DFT results

## AgMgInTe3 (space group Cm)
r²SCAN+rVV10 results
calculated band gap: 0.80 eV

## barium titanium oxide Ba$_{2}$TiO$_{4}$ (space group I4/mmm)
DD-r²SCANH with spin-orbit coupling results
calculated band gap: 4.00 eV

## β-SbO$_{2}$
r²SCAN results
calculated band gap: 2.82 eV
observed: SbO2 (phase not stated): optical gap = 2.95 eV (UV spectroscopy)

## mercury rhenium oxide HgReO$_{4}$ (space group P$\bar{1}$)
HSE results
calculated band gap: 3.54 eV